Calculated properties

At the mBEEF level, Hf8W4Al11Sn [C2/m] shows a density of states within about 0.4 eV of the Fermi energy of 0.590 states/eV per atom.
At the HSE06 level, SnAuBa [Imm2] shows a density of states within about 0.4 eV of the Fermi energy of 0.305 states/eV per atom.
At the HSE06 level, neutral O at an interstitial site in RuLa [P6_3/mmc] (32 atoms/cell) (remark: doubtful) shows a density of states within about 0.4 eV of the Fermi energy of 0.364 states/eV per atom.
At the optPBE-vdW level, Ge5Si3C6 [P1] shows a density of states within about 0.4 eV of the Fermi energy of 0.109 states/eV per atom.
At the r²SCAN level, Ir-site In (13-fold site) in Ir3Si [I4/mcm] (on 1 of 24 sublattice sites) shows a density of states within about 0.4 eV of the Fermi energy of 0.507 states/eV per atom.
According to BEEF-vdW, P substituting for Co in PtCoO2 [R-3m] (1 in 7) has a density of states within about 0.4 eV of the Fermi energy of 0.441 states/eV per atom, a near-E_F spin polarization of 31.73 %, a cell spin magnetic moment of 1.776 μB and a largest on-site spin moment of 0.261 μB.
At the vdW-DF-cx level, a neutral Pt vacancy (11-fold site) in Pt5AlSn [P4/mmm] (28-atom cell) shows a density of states within about 0.4 eV of the Fermi energy of 0.497 states/eV per atom.
According to r²SCAN, N-site S (site 7 of 7) in V3Zr4N7 [R3m] (with 4.76% sulfur) (remark: doubtful: the cells may be in different spin or electronic states, so their differences needn't come from the stated change) has a density of states within about 0.4 eV of the Fermi energy of 0.433 states/eV per atom and a cell spin magnetic moment of 9.156 μB.
At the LDA level, B substituting for Si (site 1 of 2) in MoSi7C8 [I-4m2] (1 in 14) shows a density of states within about 0.4 eV of the Fermi energy of 0.214 states/eV per atom, a near-E_F spin polarization of 2.50 %, a cell spin magnetic moment of 1.471 μB and a largest on-site spin moment of 0.628 μB.
At the r²SCAN level, Sn2Cu2Au3Ag [Pm] shows a density of states within about 0.4 eV of the Fermi energy of 0.308 states/eV per atom.
According to rev-vdW-DF2, Sn substituting for Al (site 2 of 5) in Ti2NbAl9 [C2/m] (1 in 27) has a density of states within about 0.4 eV of the Fermi energy of 0.340 states/eV per atom.
At the r2SCAN+rVV10 level, LuCoH3 [Cmcm] shows a density of states within about 0.4 eV of the Fermi energy of 0.209 states/eV per atom.
At the GGA-PBEsol level, a neutral Sc antisite on the Zn site (12-fold site) in Zn2Sc [P6_3/mmc] (36 atoms/cell) shows a density of states within about 0.4 eV of the Fermi energy of 0.858 states/eV per atom.
At the r²SCAN level, Se substituting for S (next to 3 Hf and 3 Sc) in Sc3HfC2S2 [P3m1] (1 in 8) shows a density of states within about 0.4 eV of the Fermi energy of 0.261 states/eV per atom.
According to GGA-PBEsol, Rh2Ir7La3 [C2/m] has a density of states within about 0.4 eV of the Fermi energy of 0.890 states/eV per atom.
At the GGA-PBEsol level, Ru-site Ag in Co3RuMn4 [Pmmm] (on 1 of 4 sublattice sites) shows a density of states within about 0.4 eV of the Fermi energy of 0.919 states/eV per atom, a near-E_F spin polarization of 59.92 %, a cell spin magnetic moment of 62.26 μB and a largest on-site spin moment of 2.857 μB.